Crystal & Space group & Case & Functional & Remark & Longitudinal wave speed c_L in a polycrystal [km s⁻¹] & v_t (polycrystal) [km s⁻¹] & Debye temperature from elastic constants [K] & lab value \\
\hline
InPd4Co & Cmmm & lattice parameters set to AuPd4In values & DFT (r2SCAN) & - & 4.003 & 1.894 & 251.4 & - \\
simple cubic BiBaO3 & - & at p = 2 GPa & PET-OMAD-S (machine-learned potential) & - & 5.023 & 2.748 & 360.1 & - \\
ZnRh7 & Fm-3m & - & PET-OMat-S (machine-learned potential) & - & 5.753 & 3.198 & 440.0 & - \\
Mg6Mo & Fm-3m & - & EAM (force field) & - & 5.921 & 3.165 & 365.4 & - \\
α-Ta & - & - & DFT-PBEsol & - & 4.225 & 2.036 & 261.4 & longitudinal speed of sound 4.16 km/s, transverse speed of sound 2.09 km/s (isotropic, derived from tabulated elastic moduli), Debye temperature 240 K (low-temperature value) \\
FeB2 & P6/mmm & - & DFT-PBEsol & - & 9.086 & 4.854 & 839.5 & - \\
L12 Ni3Ge & - & lattice parameters set to Mn3Ge values & PET-OMat-S (machine-learned potential) & - & 5.121 & 2.800 & 403.6 & - \\
Cd5Ru6P & Immm & - & DFT-PBEsol & - & 4.572 & 2.304 & 307.6 & - \\
AlCoRuV & P4mm & - & DFT-PBEsol & - & 6.811 & 3.710 & 533.0 & - \\
Ni2Cu3 & Immm & - & DFT-PBEsol & - & 5.599 & 2.847 & 428.9 & - \\
ZnFe2Ti & P4/mmm & lattice parameters set to TiFe2Cd values & DFT-PBEsol & doubtful & 3.834 & 2.161 & 298.0 & - \\
Li2O & Fm-3m & - & MACE-MPA-0 (machine-learned potential) & - & 9.065 & 5.422 & 877.0 & - \\